Calculated properties

Task: estimate the r²SCAN result for YZnAsO (P4/nmm).
Answer: max. principal κ_L (300 K, BTE, r2SCAN) 6.56 W/mK

Q: What does r2SCAN+rVV10 give for rhombohedral SnSi₃Te₄ (R3m)?
A: The max. principal κ_L (300 K, BTE, r2SCAN) is 2.42 W/mK.

Q: What does r²SCAN give for cubic Sr₆ZrO₈ (Fm3̄m)?
A: The max. principal κ_L (300 K, BTE, r2SCAN) is 4.79 W/mK.

Task: estimate the r2SCAN+rVV10 result for wurtzite ZnTe (P63mc) (temperature: 300).
Answer: max. principal κ_L (300 K, BTE, r2SCAN) 17.34 W/mK, r2SCAN-BTE orientationally averaged lattice thermal conductivity at room temperature in the isotopically pure limit 17.70 W/mK, four-phonon contribution to the total scattering rate of heat-carrying phonons at room temperature (BTE, r2SCAN) 22.0 %, phonon MFP at 50% of cumulative κ_L at room temperature from the Boltzmann transport equation with r2SCAN 331.2 nm, aa component of the lattice thermal conductivity tensor at room temperature (BTE with r2SCAN force constants) 16.97 W/mK and r2SCAN lattice thermal conductivity κ_L in the b direction at room temperature from the phonon Boltzmann equation 16.97 W/mK
Measurements on ZnTe (cubic, F-43m) find a thermal conductivity of 0.18 W/(cm K) (300 K).

Task: estimate the r2SCAN+rVV10 result for tetragonal MgZnSn₂As₄ (I4̄).
Answer: max. principal κ_L (300 K, BTE, r2SCAN) 12.48 W/mK

Q: What does r²SCAN give for tetragonal Ag₂CdGeTe₄ (I4̄)?
A: The max. principal κ_L (300 K, BTE, r2SCAN) is 1.11 W/mK, the r2SCAN-BTE orientationally averaged lattice thermal conductivity at room temperature in the isotopically pure limit is 1.10 W/mK, the four-phonon contribution to the total scattering rate of heat-carrying phonons at room temperature (BTE, r2SCAN) is 27.4 %, the phonon MFP at 50% of cumulative κ_L at room temperature from the Boltzmann transport equation with r2SCAN is 61.5 nm, the aa component of the lattice thermal conductivity tensor at room temperature (BTE with r2SCAN force constants) is 1.08 W/mK and the r2SCAN lattice thermal conductivity κ_L in the b direction at room temperature from the phonon Boltzmann equation is 1.08 W/mK.

Task: estimate the r²SCAN result for tetragonal Hg₂SnSiP₄ (I4̄).
Answer: max. principal κ_L (300 K, BTE, r2SCAN) 2.12 W/mK and r2SCAN isotope effect P = (κ_pure − κ_nat)/κ_nat on the lattice thermal conductivity at room temperature 1.0 %

Q: What does r2SCAN+rVV10 give for rhombohedral HgZnS₂ (R3m)?
A: The max. principal κ_L (300 K, BTE, r2SCAN) is 1.82 W/mK.

Task: estimate the r²SCAN result for SrInAlTe4 (P4/nbm).
Answer: max. principal κ_L (300 K, BTE, r2SCAN) 2.30 W/mK

Q: What does r²SCAN give for calcium ferrite-type CaAl2O4 (Pnma)?
A: The max. principal κ_L (300 K, BTE, r2SCAN) is 22.20 W/mK.

Q: What does r²SCAN give for orthorhombic SnGeO₄ (Cmmm)?
A: The max. principal κ_L (300 K, BTE, r2SCAN) is 38.52 W/mK.

Q: What does r²SCAN give for rhombohedral Zn₃InGaO₆ (R3m)?
A: The max. principal κ_L (300 K, BTE, r2SCAN) is 27.74 W/mK.

Task: estimate the r2SCAN+rVV10 result for SbSiTe3 (R-3).
Answer: max. principal κ_L (300 K, BTE, r2SCAN) 2.63 W/mK

Q: What does r2SCAN+rVV10 give for zinc blende AlP?
A: The max. principal κ_L (300 K, BTE, r2SCAN) is 105.92 W/mK.

Q: What does r²SCAN give for orthorhombic MgZnS₂ (Pna2₁) (temperature: 300)?
A: The max. principal κ_L (300 K, BTE, r2SCAN) is 13.69 W/mK, the r2SCAN-BTE orientationally averaged lattice thermal conductivity at room temperature in the isotopically pure limit is 13.01 W/mK, the four-phonon contribution to the total scattering rate of heat-carrying phonons at room temperature (BTE, r2SCAN) is 8.0 %, the phonon MFP at 50% of cumulative κ_L at room temperature from the Boltzmann transport equation with r2SCAN is 183.2 nm, the aa component of the lattice thermal conductivity tensor at room temperature (BTE with r2SCAN force constants) is 11.75 W/mK and the r2SCAN lattice thermal conductivity κ_L in the b direction at room temperature from the phonon Boltzmann equation is 12.34 W/mK.

Task: estimate the r2SCAN+rVV10 result for chalcopyrite AgAlS2 (I-42d).
Answer: max. principal κ_L (300 K, BTE, r2SCAN) 1.13 W/mK

Q: What does r²SCAN give for rhombohedral In₃GaO₆ (R3̄)?
A: The max. principal κ_L (300 K, BTE, r2SCAN) is 12.45 W/mK.

Q: What does r²SCAN give for monoclinic ZnInGaO₄ (P2₁/m) (temperature: 300)?
A: The max. principal κ_L (300 K, BTE, r2SCAN) is 12.45 W/mK, the r2SCAN-BTE orientationally averaged lattice thermal conductivity at room temperature in the isotopically pure limit is 9.85 W/mK, the four-phonon contribution to the total scattering rate of heat-carrying phonons at room temperature (BTE, r2SCAN) is 16.5 %, the phonon MFP at 50% of cumulative κ_L at room temperature from the Boltzmann transport equation with r2SCAN is 75.0 nm, the aa component of the lattice thermal conductivity tensor at room temperature (BTE with r2SCAN force constants) is 9.27 W/mK and the r2SCAN lattice thermal conductivity κ_L in the b direction at room temperature from the phonon Boltzmann equation is 12.45 W/mK.

Q: What does r²SCAN give for tetragonal SrZnBr₄ (I4₁/a)?
A: The max. principal κ_L (300 K, BTE, r2SCAN) is 0.91 W/mK.

Q: What does r²SCAN give for GaAlSe3 (Cc)?
A: The max. principal κ_L (300 K, BTE, r2SCAN) is 7.22 W/mK and the r2SCAN isotope effect P = (κ_pure − κ_nat)/κ_nat on the lattice thermal conductivity at room temperature is 2.41 %.

Task: estimate the r²SCAN result for B₂O₃-II (temperature: 300).
Answer: max. principal κ_L (300 K, BTE, r2SCAN) 117.49 W/mK, r2SCAN-BTE orientationally averaged lattice thermal conductivity at room temperature in the isotopically pure limit 112.42 W/mK, four-phonon contribution to the total scattering rate of heat-carrying phonons at room temperature (BTE, r2SCAN) 2.2 %, phonon MFP at 50% of cumulative κ_L at room temperature from the Boltzmann transport equation with r2SCAN 163.9 nm, aa component of the lattice thermal conductivity tensor at room temperature (BTE with r2SCAN force constants) 117.49 W/mK and r2SCAN lattice thermal conductivity κ_L in the b direction at room temperature from the phonon Boltzmann equation 98.41 W/mK
Measurements on B2O3 (amorphous) find a thermal conductivity of 0.58 W/(m K) (300 K).

Q: What does r²SCAN give for CaLu2O4 (Pnma)?
A: The max. principal κ_L (300 K, BTE, r2SCAN) is 5.08 W/mK.

Q: What does r²SCAN give for CdZn4Se4S (I-4) (temperature: 300)?
A: The max. principal κ_L (300 K, BTE, r2SCAN) is 7.85 W/mK, the r2SCAN-BTE orientationally averaged lattice thermal conductivity at room temperature in the isotopically pure limit is 7.75 W/mK, the four-phonon contribution to the total scattering rate of heat-carrying phonons at room temperature (BTE, r2SCAN) is 11.6 %, the phonon MFP at 50% of cumulative κ_L at room temperature from the Boltzmann transport equation with r2SCAN is 203.8 nm, the aa component of the lattice thermal conductivity tensor at room temperature (BTE with r2SCAN force constants) is 7.85 W/mK and the r2SCAN lattice thermal conductivity κ_L in the b direction at room temperature from the phonon Boltzmann equation is 7.85 W/mK.

Task: estimate the r2SCAN+rVV10 result for Bi2In2Se5 (P-3m1) (temperature: 300).
Answer: max. principal κ_L (300 K, BTE, r2SCAN) 4.33 W/mK, r2SCAN-BTE orientationally averaged lattice thermal conductivity at room temperature in the isotopically pure limit 3.08 W/mK, four-phonon contribution to the total scattering rate of heat-carrying phonons at room temperature (BTE, r2SCAN) 11.0 %, phonon MFP at 50% of cumulative κ_L at room temperature from the Boltzmann transport equation with r2SCAN 34.4 nm, aa component of the lattice thermal conductivity tensor at room temperature (BTE with r2SCAN force constants) 4.33 W/mK and r2SCAN lattice thermal conductivity κ_L in the b direction at room temperature from the phonon Boltzmann equation 4.33 W/mK

Q: What does r2SCAN+rVV10 give for rhombohedral CdZnSeS (R3m)?
A: The max. principal κ_L (300 K, BTE, r2SCAN) is 10.07 W/mK.

Task: estimate the r²SCAN result for cubic AlSb (F4̄3m).
Answer: max. principal κ_L (300 K, BTE, r2SCAN) 61.38 W/mK

Task: estimate the r²SCAN result for rhombohedral Al₆C₃N₂ (R3̄m) (temperature: 300).
Answer: max. principal κ_L (300 K, BTE, r2SCAN) 25.46 W/mK, r2SCAN-BTE orientationally averaged lattice thermal conductivity at room temperature in the isotopically pure limit 24.41 W/mK, four-phonon contribution to the total scattering rate of heat-carrying phonons at room temperature (BTE, r2SCAN) 6.6 %, phonon MFP at 50% of cumulative κ_L at room temperature from the Boltzmann transport equation with r2SCAN 37.5 nm, aa component of the lattice thermal conductivity tensor at room temperature (BTE with r2SCAN force constants) 25.46 W/mK and r2SCAN lattice thermal conductivity κ_L in the b direction at room temperature from the phonon Boltzmann equation 25.46 W/mK

Task: estimate the r2SCAN+rVV10 result for PrZnSbO (P4/nmm).
Answer: max. principal κ_L (300 K, BTE, r2SCAN) 4.73 W/mK

Q: What does r²SCAN give for cubic Lu₂Sn₂O₇ (Fd3̄m)?
A: The max. principal κ_L (300 K, BTE, r2SCAN) is 2.41 W/mK.

Q: What does r²SCAN give for orthorhombic KHo₂CuSe₄ (Cmcm)?
A: The max. principal κ_L (300 K, BTE, r2SCAN) is 2.87 W/mK.

Q: What does r²SCAN give for rosiaite-type CaSb₂O₆?
A: The max. principal κ_L (300 K, BTE, r2SCAN) is 16.66 W/mK.

Q: What does r²SCAN give for delafossite AgAlO₂ (R3̄m)?
A: The max. principal κ_L (300 K, BTE, r2SCAN) is 46.29 W/mK.